First-principles data

Compound & Symmetry & System & Functional & Result \\
\hline
tetragonal Sc5InAl2 & I4/mcm & Lu on the Sc site (Lu_Sc) (6-fold site), 1 in 20 & MS0 & density of states within about 0.4 eV of the Fermi level 0.891 states/eV per atom \\
Ir2NiO6 & P42/mnm & - & BEEF-vdW & magnetic moment 0.16 μB/atom \\